- the gas-phase dissociative electron attachment e⁻ + RhH2F → RhHF + H⁻: B2GP-PLYP-D3(BJ)//ωB97X-D3(BJ) (remark: not checked against measurements; a species has a lower, rearranged form) thermochemical threshold energy at 0 K 2.21 eV
- fragmentation of gaseous Ca(O₂CH)₂ into Ca(O₂CH) and O₂CH⁻ upon electron capture: B2GP-PLYP-D3(BJ)//ωB97X-D3(BJ) (remark: not checked against measurements) thermochemical threshold energy at 0 K 2.29 eV
- gas-phase dissociative ionization e⁻ + ScMe3 → ScMe2 + CH3⁺ + 2 e⁻: CCSD(T)//ωB97X-D3(BJ) (remark: not checked against measurements) thermochemical threshold energy at 0 K 12.84 eV
- the gas-phase dissociative electron attachment e⁻ + GeMe3(SMe) → GeMe2(SMe)⁻ + CH3: B2GP-PLYP-D3(BJ)//ωB97X-D3(BJ) (remark: not checked against measurements) thermochemical threshold energy at 0 K 1.63 eV
- gas-phase dissociative ionization e⁻ + InH2Ph → InH2 + Ph⁺ + 2 e⁻: PBE0-D3(BJ)//ωB97X-D3(BJ) (remark: not checked against measurements) thermochemical threshold energy at 0 K 11.31 eV
- Cl⁻ loss from gaseous BCl₃(thf) upon electron attachment to leave BCl₂(thf), thf: tetrahydrofuran: ωB97M-V//ωB97X-D3(BJ) (remark: not checked against measurements) thermochemical threshold energy at 0 K 1.54 eV
- the gas-phase dissociative electron attachment e⁻ + GeCl2Br → GeClBr⁻ + Cl: B2GP-PLYP-D3(BJ)//ωB97X-D3(BJ) (remark: not checked against measurements) thermochemical threshold energy at 0 K 0.45 eV
- loss of H⁻ from IrH(PF₃)₂ on gas-phase electron attachment to leave neutral Ir(PF₃)₂: ωB97M-V//ωB97X-D3(BJ) (remark: not checked against measurements) thermochemical threshold energy at 0 K 2.49 eV